Computed values

Within DFT-r2SCAN, δ-Ni2Al3 (P-3m1) is found to have a calculated band gap of 0.00 eV.

Within DFT-r2SCAN, CoRhNi6Cu6 intermetallic (Pm) is found to have a density of states within about 0.4 eV of the Fermi level of 0.817 states/eV per atom, a spin polarisation near the Fermi level of -58.48 %, a largest spin moment on one atom of 1.970 μB and an energy of mixing from CoNi3Cu3 and RhNi3Cu3 in the R3m structure of -4.377 meV/atom.